Calculated properties

cation-deficient wurtzite ZnO with 6.25% of cation sites vacant to compensate Al on 12.5% of cation sites (stress-free, Zn39Al6O48 SQS supercell, one configuration) was studied in LDA (remark: not checked against measurements), where its c-axis longitudinal speed of sound under open-circuit conditions equals 6.34 km/s. Within r2SCAN+rVV10, a single nitrogen atom on a pristine suspended single-layer 1H-MoS2 membrane (in its as-landed position) is found to have a highest harmonic wavenumber of the guest with the sheet frozen of 836 cm⁻¹ and a wavenumber of the guest's 2nd highest vibration in the harmonic approximation (sheet immobilised) of 185 cm⁻¹. Within transition-state theory on r2SCAN+rVV10, the reaction O-H* + O-GaEt2* → (O)2GaEt* + C2H6 (later ligand exchange; following O-H* + GaEt3 → O-GaEt2* + C2H6; the grafted Ga is bonded to one O and one OH of the surface) on hydroxylated α-Al2O3(0001) surface (15.3 bridging OH nm⁻²) (cell cross-section 1.37 nm² parallel to the surface) (remark: this method missed its lab check on barriers) is found to have a log10(k/s⁻¹) at 100 °C of -0.2, a log10(k/s⁻¹) at 200 °C of 2.5, a log10(k/s⁻¹) at 300 °C of 4.3 and a log10(k/s⁻¹) at 400 °C of 5.5. Within scalar-relativistic r2SCAN, the Cu + Bi system (two neutral atoms in free space) (lowest electronic state identified) is found to have a relative energy E_rel of the second-lowest vs. the lowest electronic configuration found at 0.35 Å of 0.70 eV, a relative energy E_rel of the second-lowest vs. the lowest electronic configuration found at 0.4 Å of 0.24 eV, a relative energy E_rel of the second-lowest vs. the lowest electronic configuration found at 1 Å of 0.73 eV, a relative energy E_rel of the second-lowest vs. the lowest electronic configuration found at 1.1 Å of 0.18 eV, a relative energy E_rel of the second-lowest vs. the lowest electronic configuration found at 1.2 Å of 0.68 eV and a relative energy E_rel of the second-lowest vs. the lowest electronic configuration found at 1.3 Å of 0.06 eV. Within optB88-vdW//rev-vdW-DF2, the reaction SiH3OH* → SiH3* + OH* on W(110) (remark: not checked against measurements) is found to have a Δ_rE for separately adsorbed species of -0.18 eV. [SnCl2(CO)]⁻ (loose complex) → Cl⁻ + SnCl(CO) in the gas phase was studied in ωB97M-V//ωB97X-D3(BJ) (remark: not checked against measurements), where its 0 K dissociation energy equals 1.88 eV. Within r2SCAN+rVV10//rev-vdW-DF2, the splitting of surface-bound MoO2Cl2 into surface-bound MoO2Cl and one chlorine adatom on the (001) face of beta-Mo2N terminated by molybdenum and nitrogen (remark: the same calculation in rev-vdW-DF2 missed its lab check; it probably has a faster way to split; the top lies below the separated reactants or products) is found to have an activation energy from the adsorbed reactant of 0.37 eV and a saddle-point energy with respect to the gaseous reactant of -5.67 eV. a zero-bias junction of w-GaN(0001) with N-terminated TaN(111) on both sides (single-domain slab with 8 cation planes, rock-salt-structured TaN strained to match it, abrupt contacts, planes indexed in the direction of the polarization) was studied in r2SCAN+rVV10 (remark: not checked against measurements; an electrode reconstructed), where its PDOS of cation plane 1 at the Fermi level equals 0.0032 per eV per cation, its PDOS of cation plane 2 at the Fermi level equals 0.00052 per eV per cation, its PDOS of cation plane 3 at the Fermi level equals 0.00012 per eV per cation, its PDOS of cation plane 4 at the Fermi level equals 5.7e-05 per eV per cation, its PDOS of cation plane 5 at the Fermi level equals 0.00011 per eV per cation and its PDOS of cation plane 6 at the Fermi level equals 0.00035 per eV per cation. a 5-atom Cu cluster on bare CoSi2(111), ending in a Si-Co-Si trilayer (unreacted with the surface) was studied in r2SCAN+rVV10 (remark: this method missed its lab check; a larger cell may hold a lower, longer shape), where its energy of the heaped or upright form less the flat-lying form equals 1.48 eV. scandium(III) bromide (ScBr3) [R-3] was studied in rev-vdW-DF2 (remark: has imaginary modes), where its energy of a C2/m polymorph relative to this structure equals 0.002 eV atom⁻¹. Within transition-state theory on PBE0-D3(BJ) on r2SCAN+rVV10 geometries, one triplet O2 molecule in hydrogenated amorphous silicon carbide (SiC:H) with 42% H (modelled as Si40C44H60) (remark: not checked against measurements; the glass is a bond-switching model; the search can miss sites where the gas takes an electron or reacts; uncertain by an order of magnitude or more; a real film may be far more permeable; in some cells the gas is partly an ion, which semilocal DFT favours, or another electronic state may be lower) is found to have a decadic logarithm of the gas permeability coefficient in mol/(m s Pa), low-concentration limit, 25 °C, median of 5 model cells of -44.4, a decadic logarithm of the gas permeability coefficient in mol/(m s Pa), low-concentration limit, 200 °C, median of 5 model cells of -33.7 and a decadic logarithm of the gas permeability coefficient in mol/(m s Pa), low-concentration limit, 400 °C, median of 5 model cells of -28.1. Al_In in IGZO (ZnInGaO4) [R3m] (chemically ordered cell with 1 × 10²⁰ neutral defects per cm³, at 300 K within the relaxation time approximation) was studied in r2SCAN + T-matrix and Boltzmann transport (remark: this method missed its lab check; the real, disordered material conducts heat much less well), where its frequency below which phonons contribute 50% of κ_L equals 1.7 THz and its phonon MFP Λ at κ_cum/κ_L = 50% equals 210 nm. Within ωB97M-V//ωB97X-D3(BJ), the gas-phase reaction MoOCl4 + C6H5OH → MoO(OC6H5)Cl3 + HCl (second reactant: a molecular model of a phenolic hydroxyl; surface modeled: an oxidised carbon mask, or a resist) is found to have an Eckart-barrier tunneling enhancement factor at the highest saddle point at 100 °C of 1.6, an Eckart-barrier tunneling enhancement factor at the highest saddle point at 200 °C of 1.3, an Eckart-barrier tunneling enhancement factor at the highest saddle point at 300 °C of 1.2 and an Eckart-barrier tunneling enhancement factor at the highest saddle point at 400 °C of 1.2. Within DLPNO-CCSD(T)/CBS//B3LYP-D4 plus ωB97M-V/SMD solvation with no outer waters, aqueous-phase ligand substitution ([Ag(H2O)5]⁺ + C3H4N2 → [Ag(C3H4N2)(H2O)2]⁺ + 3 H2O) (ligand, in any protonation state: imidazole) (remark: the same calculation in ωB97M-V/SMD missed its lab check; the method's mean absolute error on like measurements is 9.5 log units; a structure keeps a stray imaginary mode) is found to have a log10 of the association constant at 25 °C of 8.0. Within r2SCAN, cleavage fracture on a (111) plane decorated with Al_Cu substitutional defects in copper (Cu) [Fm-3m] (Al coverage 4.52 atoms nm⁻² or 1 per 4 primitive 1×1 cells, no net cell charge, cleavage through a 2.06 Å interlayer gap) (remark: not checked against measurements) is found to have a change in unrelaxed cleavage energy per Al atom with respect to the pristine crystal of -0.22 eV, an ideal cleavage strength (rigid separation) of 21.7 GPa and a peak traction change Δσ_max/σ_max,0 relative to the pure crystal of -2.4 %. Within HSE06//r2SCAN+rVV10, the reaction O(surface) + H2S(g) → S(surface) + H2O(g) on initially bare bixbyite In2O3(111), after replacing 6.8 O per nm² by S (simulation cell with a 1.78 nm² cross-section parallel to the surface) (remark: not checked against measurements) is found to have an integral reaction energy at this coverage, averaged from zero coverage of -0.92 eV and an incremental reaction energy, averaged from 5.1 per nm² up to this coverage of -0.34 eV. Within ωB97X-D3(BJ), the gas-phase insertion SiH2(CH3)2 + SiH2 → CH3SiH(CH3)SiH3 is found to have a Hirshfeld charge on the less positive Si at the reaction site in the product of 0.18 e and a Hirshfeld charge on the more positive Si at the reaction site in the product of 0.26 e. Within ωB97M-V//ωB97X-D3(BJ), the gas-phase dissociative electron attachment e⁻ + Si(tBu)F3 → Si(tBu)F2⁻ + F (remark: not checked against measurements) is found to have a minimum energy thermochemically required for the reaction at 0 K of 5.19 eV. perovskite SrTiO3 with 1 Na for Sr and 1 F for O in 4 formula units (lowest arrangement found, stress-free, space group Cm, pseudocubic axes a ≤ b ≤ c, single domain at 0 K and fixed strain) was studied in PBEsol (remark: the same calculation in r2SCAN+rVV10 missed its lab check; a very soft mode makes the permittivity uncertain along one axis; functionals disagree over twofold along one direction; the cell is polar, so this may be a frozen ferroelectric's response; its symmetry isn't settled; omits the quantum motion that keeps real SrTiO3 non-polar), where its smallest principal component of the static permittivity tensor equals 48.8, its second-largest eigenvalue of the total (electronic + ionic) dielectric tensor equals 110 and its largest principal static dielectric constant equals 423. Within DD-PBE0 on HSE06 geometries, Ga_Hf in hafnium zirconate (HfZrO4) [Pc] (polar orthorhombic phase, Hf and Zr in alternate (001) planes, charge 0, spin 1/2, about C1 symmetry, nucleus: Hf with 7 O at 2.03 to 2.28 Å, 3.77 Å from the atom with the most spin) (remark: a lower, rearranged state exists; the isotropic part lacks core polarization) is found to have an isotropic component of the ¹⁷⁷Hf hyperfine tensor of -3.13 MHz and a ¹⁷⁷Hf dipolar HFC A_dip (A∥ = A_iso + 2A_dip) of 0.08 MHz. SiCl/Rh(211) was studied in optB88-vdW//rev-vdW-DF2 (remark: the same calculation in rev-vdW-DF2 missed its lab check), where its formation energy referenced to gas-phase SiH4, HCl and H2 equals -3.52 eV. Within harmonic transition-state theory on optB88-vdW//rev-vdW-DF2, *NH2 → *NH + *H on the Ni/Si-terminated NiSi(111) facet (remark: the same calculation in rev-vdW-DF2 missed its lab check on barriers) is found to have a lg(k_fwd/s⁻¹) at 200 °C of 3.3, a lg(k_fwd/s⁻¹) at 300 °C of 4.7, a lg(k_fwd/s⁻¹) at 400 °C of 5.7 and a log₁₀(k_−1/s⁻¹), reverse step, per site with θ = 1 for each reacting adsorbate, T = 300 °C of 3.2. The etch step (*Si)SiCl3 + H2O(g) → *SiH + SiCl3(OH)(g) (H2O breaking the last Si-Si back bond) on H-Si(111) surface with each top Si atom singly terminated (computational cell spanning 1.15 nm² in the surface plane) was studied in rev-vdW-DF2//r2SCAN+rVV10 (remark: not checked against measurements), where its pre-reaction adsorption energy (negative = favorable) equals -0.19 eV, its energy of reaction for infinitely separated reactants and products equals -0.45 eV, its relative energy of the adsorbed product state (separated reactants = 0) equals -0.77 eV and its desorption energy E_des of the volatile product equals 0.31 eV. Mo_i in monoclinic hafnium(IV) oxide (charge +1, spin 1/2, about C1 symmetry, nucleus: Hf with 7 O at 2.04 to 2.26 Å, 4.93 Å from the atom with the most spin) was studied in HSE06 (remark: hardly checked against measurements for such a metal; the isotropic part lacks core polarization), where its isotropic component of the ¹⁷⁷Hf hyperfine tensor equals 14.4 MHz and its ¹⁷⁷Hf dipolar HFC A_dip (A∥ = A_iso + 2A_dip) equals 0.89 MHz.